Crystal & Symmetry & Case & experiment & Method & ΔE$_{f}$ [eV atom⁻¹] \\
\hline
La2FeRhO6 & P21/c & - & - & r²SCAN+U & -2.7 \\
cesium hexafluorophosphate & F$\bar{4}$3m & - & CsPF6 (Fm-3m): formation enthalpy -2379 kJ/mol (298 K) & r2SCAN & -3.0 \\
NiGeWO$_{6}$ & P2$_{1}$/c & - & - & r²SCAN+U & -1.8 \\
dititanium oxide & Pnnm & - & - & r2SCAN & -2.0 \\
NaCa$_{2}$Se & P4/nmm & - & - & r2SCAN & -1.1 \\
copper metasilicate & Pmma & - & - & r²SCAN+U & -2.2 \\
CaZnSnN$_{2}$ & Pnma & - & - & r2SCAN & -0.4 \\
Fe$_{3}$Si$_{4}$B & I4/mcm & - & - & r2SCAN & 0.1 \\
Ca4SiO2 & I4/mmm & - & - & r2SCAN & -2.0 \\
Mg$_{3}$MnScN$_{4}$ & P2/c & - & - & r2SCAN & -1.1 \\
Cs$_{4}$Sb$_{2}$I$_{3}$Cl$_{9}$ & P4mm & - & - & HSEsol & -1.4 \\
LaBiZnO$_{4}$ & P2$_{1}$2$_{1}$2$_{1}$ & spin-paired calculation & - & r²SCAN+rVV10 & -2.3 \\
silver indium selenide & P3m1 & - & AgInSe2 (I-42d): formation enthalpy -0.6265 eV/atom & r²SCAN+rVV10 & -0.5 \\
Cs$_{2}$SbCl$_{6}$ & I4$_{1}$/amd & - & - & HSEsol & -1.5 \\
SrAg$_{2}$SnO$_{4}$ & P2/c & - & - & r2SCAN & -1.6 \\
Fe$_{2}$Be$_{13}$B & R$\bar{3}$m & - & - & r2SCAN & -0.1 \\